First-principles data

According to r²SCAN+rVV10, the reaction O-H* + RuO4 → O-RuO3(OH)* at a full inhibitor layer of 1,2,4-triazole (bound by triazole + OH* → C2H2N3* + H2O; 3.4 per nm²) on amorphous SiO<sub>2</sub> with 4.1 OH per 100 Å² of surface (simulation cell cross-section 1.45 nm²) (remark: an unconfirmed saddle; one patch of a glass that a learned potential made; the slab has a lower form) has a shorter of the two H-O distances involved in the reaction at the transition state of 0.98 Å, a transition-state H-O distance of the reacting pairs, longer of the two of 2.19 Å and a reacting Ru···O separation at the transition state of 3.10 Å.